DFT results

* VZrHf2Se8 [P2/m], Ta_{Hf} (site 1 of 2), sublattice concentration 1/4: PBEsol+DMFT largest long-lived d-shell local moment in the paramagnetic state 1.613 μ_B, instantaneous d-shell moment (maximum over sites) 2.261 μ_B
* Au2Fe7AlZr2 [Cmm2], near pair: PBEsol+DMFT largest long-lived d-shell local moment in the paramagnetic state 1.791 μ_B, instantaneous d-shell moment (maximum over sites) 2.362 μ_B
* RuI3 [P63/mcm]: PBEsol+DMFT largest long-lived d-shell local moment in the paramagnetic state 0.352 μ_B, instantaneous d-shell moment (maximum over sites) 1.455 μ_B
* Nb4Ta3CN6 [I4mm]: PBEsol+DMFT largest long-lived d-shell local moment in the paramagnetic state 0.107 μ_B, instantaneous d-shell moment (maximum over sites) 1.593 μ_B